With DFT-PBEsol, we obtain for Ga-substituted wurtzite Al0.75Sc0.25N (8.33% cation-site substitution) (zero stress, one Al32Sc12Ga4N48 special quasirandom structure (SQS)) (remark: the same calculation in r2SCAN+rVV10 missed its lab check) an εxx^∞ (x ⊥ c) of 5.30 and an electronic contribution-only relative permittivity ε∞,33, 3 ∥ c of 5.57.
Calculations on scandium-doped wurtzite AlN (41.7% of cation sites) with dopants only in alternate basal planes (Al28Sc20N48 supercell, zero stress) with hybrid DFT (HSE06) (remark: the same calculation in r2SCAN+rVV10 missed its lab check) yield an εxx^∞ (x ⊥ c) of 4.95 and an electronic contribution-only relative permittivity ε∞,33, 3 ∥ c of 4.98.
With hybrid DFT (HSE06), we obtain for Er-substituted wurtzite AlN (25% cation-site substitution) (zero stress, one Al36Er12N48 special quasirandom structure (SQS)) (remark: the same calculation in r2SCAN+rVV10 missed its lab check) an εxx^∞ (x ⊥ c) of 4.73 and an electronic contribution-only relative permittivity ε∞,33, 3 ∥ c of 4.86.
With hybrid DFT (HSE06), we obtain for zinc- and silicon-codoped wurtzite AlN, with 25% and 25% of cation sites occupied, respectively (zero stress, one Al24Zn12Si12N48 special quasirandom structure (SQS)) (remark: the same calculation in r2SCAN+rVV10 missed its lab check) an εxx^∞ (x ⊥ c) of 4.46 and an electronic contribution-only relative permittivity ε∞,33, 3 ∥ c of 4.61.
Calculations on Mg-substituted wurtzite ZnO (16.7% cation-site substitution) ((0001) film, -2% epitaxial strain, one Zn40Mg8O48 SQS supercell) with DFT (LDA) (remark: the same calculation in r2SCAN+rVV10 missed its lab check) yield an εxx^∞ (x ⊥ c) of 4.40 and an electronic contribution-only relative permittivity ε∞,33, 3 ∥ c of 4.56.
With DFT (r2SCAN), we obtain for Y-substituted wurtzite Al0.67Sc0.33N (16.7% cation-site substitution) ((0001) film, +1% epitaxial strain, one Al24Sc16Y8N48 SQS supercell) (remark: the same calculation in r2SCAN+rVV10 missed its lab check) an εxx^∞ (x ⊥ c) of 5.40 and an electronic contribution-only relative permittivity ε∞,33, 3 ∥ c of 5.62.
Calculations on wurtzite Al0.75Sc0.25N with Ca on 4.17% of the cation sites and Zr on 4.17% of the cation sites (stress-free, one quasi-random Al32Sc12Zr2Ca2N48 cell) with DFT (LDA) (remark: the same calculation in r2SCAN+rVV10 missed its lab check) yield an εxx^∞ (x ⊥ c) of 5.41 and an electronic contribution-only relative permittivity ε∞,33, 3 ∥ c of 5.69.
With r2SCAN+rVV10, we obtain for lithium- and hafnium-codoped wurtzite AlN, with 2.08% and 4.17% of cation sites occupied, respectively (zero stress, one Al45Hf2LiN48 special quasirandom structure (SQS)) (remark: this method missed its lab check) an εxx^∞ (x ⊥ c) of 4.34 and an electronic contribution-only relative permittivity ε∞,33, 3 ∥ c of 4.55.
With DFT-PBEsol, we obtain for calcium- and hafnium-codoped wurtzite GaN, with 16.7% and 16.7% of cation sites occupied, respectively (zero stress, one Ga32Ca8Hf8N48 special quasirandom structure (SQS)) (remark: the same calculation in r2SCAN+rVV10 missed its lab check) an εxx^∞ (x ⊥ c) of 6.33 and an electronic contribution-only relative permittivity ε∞,33, 3 ∥ c of 6.49.
Calculations on wurtzite Al0.67Sc0.33N with Ga on 8.33% of the cation sites (stress-free, one quasi-random Al28Sc16Ga4N48 cell) with hybrid DFT (HSE06) (remark: the same calculation in r2SCAN+rVV10 missed its lab check) yield an εxx^∞ (x ⊥ c) of 4.81 and an electronic contribution-only relative permittivity ε∞,33, 3 ∥ c of 5.03.
With DFT (r2SCAN), we obtain for Sb-substituted wurtzite AlN (16.7% cation-site substitution) (zero stress, one Al40Sb8N48 special quasirandom structure (SQS)) (remark: the same calculation in r2SCAN+rVV10 missed its lab check) an εxx^∞ (x ⊥ c) of 6.11 and an electronic contribution-only relative permittivity ε∞,33, 3 ∥ c of 7.00.
With hybrid DFT (HSE06), we obtain for calcium- and silicon-codoped wurtzite AlN, with 4.17% and 4.17% of cation sites occupied, respectively (zero stress, one Al44Ca2Si2N48 special quasirandom structure (SQS)) (remark: the same calculation in r2SCAN+rVV10 missed its lab check) an εxx^∞ (x ⊥ c) of 4.19 and an electronic contribution-only relative permittivity ε∞,33, 3 ∥ c of 4.35.
Calculations on La-substituted wurtzite AlN (8.33% cation-site substitution) ((0001) film, +1% epitaxial strain, one Al44La4N48 SQS supercell) with DFT (LDA) (remark: the same calculation in r2SCAN+rVV10 missed its lab check) yield an εxx^∞ (x ⊥ c) of 5.04 and an electronic contribution-only relative permittivity ε∞,33, 3 ∥ c of 5.18.
With DFT-PBEsol, we obtain for wurtzite GaN with Zn on 4.17% of the cation sites and Nb on 2.08% of the cation sites (stress-free, one quasi-random Ga45Zn2NbN48 cell) (remark: the same calculation in r2SCAN+rVV10 missed its lab check) an εxx^∞ (x ⊥ c) of 6.04 and an electronic contribution-only relative permittivity ε∞,33, 3 ∥ c of 6.27.
Calculations on Sc-doped wurtzite Zn0.67Mg0.33O with Sc on 4.17% of cation sites and charge-compensating vacancies on 2.08% of cation sites (zero stress, one Zn29Mg16Sc2O48 special quasirandom structure (SQS)) with DFT (r2SCAN) (remark: the same calculation in r2SCAN+rVV10 missed its lab check) yield an εxx^∞ (x ⊥ c) of 3.58 and an electronic contribution-only relative permittivity ε∞,33, 3 ∥ c of 3.65.
With hybrid DFT (HSE06), we obtain for Si-doped wurtzite GaN with Si on 12.5% of cation sites and charge-compensating vacancies on 4.17% of cation sites (zero stress, one Ga40Si6N48 special quasirandom structure (SQS)) (remark: the same calculation in r2SCAN+rVV10 missed its lab check) an εxx^∞ (x ⊥ c) of 4.91 and an electronic contribution-only relative permittivity ε∞,33, 3 ∥ c of 5.04.